calcite-type GaBO₃, temp. 600 K by r2SCAN meta-GGA => frequency at 50% cumulative lattice thermal conductivity 130 cm^-1, frequency at 90% cumulative lattice thermal conductivity 334 cm^-1
Ta2VO6 (space group P42/mnm), at 300 K by r2SCAN+U => frequency at 50% cumulative lattice thermal conductivity 77 cm^-1, frequency at 90% cumulative lattice thermal conductivity 250 cm^-1
monoclinic CuScTe₂ (space group C2/m), temp. 300 K by r2SCAN+rVV10 => frequency at 50% cumulative lattice thermal conductivity 37 cm^-1, frequency at 90% cumulative lattice thermal conductivity 105 cm^-1
orthorhombic Ba₂Sn (space group Pnma), temp. 300 K by r2SCAN meta-GGA => frequency at 50% cumulative lattice thermal conductivity 25 cm^-1, frequency at 90% cumulative lattice thermal conductivity 78 cm^-1
orthorhombic Ta₃N₅ (space group Cmcm), temp. 300 K by r2SCAN meta-GGA => frequency at 50% cumulative lattice thermal conductivity 62 cm^-1, frequency at 90% cumulative lattice thermal conductivity 183 cm^-1
rhombohedral Zr₂FeNiSb₂ (space group R3m), temp. 600 K by r2SCAN meta-GGA => frequency at 50% cumulative lattice thermal conductivity 94 cm^-1, frequency at 90% cumulative lattice thermal conductivity 162 cm^-1
CoSnS (space group P21/c), at 300 K by r2SCAN meta-GGA => frequency at 50% cumulative lattice thermal conductivity 52 cm^-1, frequency at 90% cumulative lattice thermal conductivity 107 cm^-1
hexagonal InTe (space group P6̄m2), temp. 300 K by r2SCAN+rVV10 => frequency at 50% cumulative lattice thermal conductivity 31 cm^-1, frequency at 90% cumulative lattice thermal conductivity 57 cm^-1